First-principles data

ReIn2H5 in I4mm by r2SCAN+rVV10 shifted to the HSE06 gap → calculated optical absorption onset relative to E_g 0.44 eV, direct optical absorption onset E_onset at 10 μm⁻¹ 2.65 eV, linear absorption coefficient (direct transitions, 589 nm) 0.70 per μm, photovoltaic efficiency limit of a 0.5 μm film from direct optical transitions 15.0 %